## interstitial oxygen near the interface between amorphous ZrO2 and the underlying amorphous Al2O3, in amorphous Al2O3, 1.5 Å from interface 1, coordinated by 1 Al and 3 Zr in charge state +2 and by 3 Al and 1 Zr in charge state -2
HSE06 hybrid DFT results
remark: one site in one model; a metastable level; not converged with the cell's size; this method missed its lab check; includes rebonding
mass-weighted distortion ΔQ (0/-1): 17.5 amu^½ Å

## an O vacancy near the interface of orthorhombic HfO2(100) on amorphous SiO2, 2.1 Å into the amorphous SiO2 from interface 2, at a site bonded to 2 Si
HSE06 hybrid DFT results
remark: one site in one model; not converged with the cell's size; this method missed its lab check; includes rebonding
mass-weighted distortion ΔQ (+2/0): 21.2 amu^½ Å

## beta-silicon nitride, Tc atom occupying a Si lattice site (Tc_{Si}), total spin moment of 2 μB in the +1 charge state and 1 μB in the 0 charge state
HISS results
total mass-weighted distortion ΔQ (+1/0): 1.04 amu^½ Å
max. atomic displacement, +1/0: 0.08 Å

## fluorite calcium fluoride, F self-interstitial (F_{i}), total spin moment of 0 μB in the +1 charge state and 1 μB in the 0 charge state
DD-r2SCAN results
remark: the spin is unsure; may be a broken-symmetry spin state
total mass-weighted distortion ΔQ (+1/0): 9.86 amu^½ Å
max. atomic displacement, +1/0: 1.73 Å

## 4H-silicon carbide, H–Cl complex (H_{i}–Cl_{C}), quasi-cubic (k) C site, total magnetic moment 1 μB for q = +1 and 0 μB for q = 0, metastable configuration for q = 0
r2SCAN meta-GGA results
remark: depends on the cell's size
total mass-weighted distortion ΔQ (+1/0): 1.00 amu^½ Å
max. atomic displacement, +1/0: 0.14 Å

## antiferrodistortive STO, Au atom occupying a Ti lattice site (Au_{Ti}), total spin moment of 0 μB in the +1 charge state and 1 μB in the 0 charge state
HISS results
remark: one charge is never the lowest (negative U); depends on the cell's size; may include a distortion of the host itself
total mass-weighted distortion ΔQ (+1/0): 2.71 amu^½ Å
max. atomic displacement, +1/0: 0.24 Å

## diamond cubic silicon, Zn–As complex (Zn_{Si}–As_{Si}), total spin moment of 1 μB in the 0 charge state and 0 μB in the -1 charge state
HSE06 hybrid DFT results
total mass-weighted distortion ΔQ (0/-1): 1.36 amu^½ Å
max. atomic displacement, 0/-1: 0.08 Å

## wurtzite AlN (space group P63mc), As on Al's site, net spin 0 μB at charge 0 and 1 μB at charge -1
r2SCAN meta-GGA results
remark: one charge is never the lowest (negative U)
total mass-weighted distortion ΔQ (0/-1): 3.46 amu^½ Å
max. atomic displacement, 0/-1: 0.37 Å